Within r2SCAN meta-GGA, the (0001) surface of Ti12AgC8O8 [R-3m] (slab: large) is found to have a ΔE_F* (r2SCAN) of 0.44 eV.
orthorhombic LiZn₅Ti₁₂O₃₀ (0 1 0) [Amm2] (slab: large) was studied in r2SCAN meta-GGA, where its ΔE_F* (r2SCAN) equals 1.40 eV.
Within r2SCAN meta-GGA, rhombohedral TiNbC₂ (10-14) [R-3m] is found to have a ΔE_F* (r2SCAN) of -0.87 eV.
trigonal Fe₂Si (0001) [P-3m1] was studied in r2SCAN meta-GGA, where its ΔE_F* (r2SCAN) equals -0.94 eV.
Within r2SCAN meta-GGA, tetragonal FePd (0 0 1) [P4/nmm] (slab: large) is found to have a ΔE_F* (r2SCAN) of 0.01 eV.
trigonal Zr₁₂Au₄C₉Sb₆ (0001) [P-31m] was studied in r2SCAN meta-GGA, where its ΔE_F* (r2SCAN) equals 0.52 eV.
Within r2SCAN meta-GGA, the (0001) surface of Ir2Nb4N3 [R3m] (slab: large) is found to have a ΔE_F* (r2SCAN) of 0.15 eV.
The (001) surface of MoPt [Pmma] (slab: large) was studied in r2SCAN meta-GGA, where its ΔE_F* (r2SCAN) equals -0.64 eV.